According to r2SCAN+rVV10, the reaction O-[C3H9Si]* + Hf(OtBu)4 → O-Hf(OtBu)3* + [C3H9Si]OtBu (Hf(OtBu)4 = tetrakis(tert-butoxo)hafnium) at a full inhibitor layer of (dimethylamino)trimethylsilane (bound by SiMe3(NMe2) + H* → SiC3H9* + C2H7N; 2.8 per nm²) on amorphous SiO2 with 4.1 OH per nm² (1.45 nm² cell) (remark: one patch of a glass that a learned potential made; the slab has a lower form) has a shorter of the two Si-O distances involved in the reaction at the transition state of 1.74 angstrom, a longer forming-or-breaking Si-O distance at the TS of 2.27 angstrom, a shorter of the two Hf-O distances involved in the reaction at the transition state of 2.22 angstrom and a longer forming-or-breaking Hf-O distance at the TS of 2.70 angstrom.